DFT results

DFT-HSE06 gives inverse spinel Ga2MgO4 (space group Imma) a theoretical direct band gap of 4.53 eV. r²SCAN+U predicts that FeCeO3 (space group Pnma) has a theoretical direct band gap of 0.50 eV.